Within r2SCAN, a neutral manganese-site vacancy in Mn4Al11 in P-1, no. 2 (Wyckoff 2i, x = 0.32, y = 0.86, z = 0.6, manganese-rich growth) is found to have a defect formation energy without geometry optimisation of 1.87 eV and a Δμ_tot of -4.1 μB.
Within r2SCAN with HSE06 band edges, an oxygen interstitial in Zn4O(AsO4)2 in P2_1/c, no. 14 (growth conditions giving the lowest defect formation energy) is found to have a formation energy ΔEf with the Fermi level at the center of the bandgap of 2.83 eV.